| Compound | System | Functional | Result |
|---|---|---|---|
| WCl6 on Si(100)-(2×1) with each dimer atom capped by a single Cl | coverage 0.85 × 10¹⁴ cm⁻², molecular state | r2SCAN+rVV10 | closest nonbonded Cl···Cl contact between adsorbate and surface 3.50 angstrom; largest-magnitude change in W-Cl bond length on adsorption (signed) 0.002 angstrom |
| clean m-HfO2(-111) | C atom (bonded to 2 H, C and Ga; C-C 1.53 Å, C-Ga 2.00 Å) of intact adsorbed GaEt3, at a coverage of 0.76/nm² | r2SCAN+rVV10 | d_min(C–H) 1.09 angstrom; largest bond length d(C–H) 1.10 angstrom; vertical offset Δz from the highest non-H atom of the pre-adsorption surface 1.9 angstrom |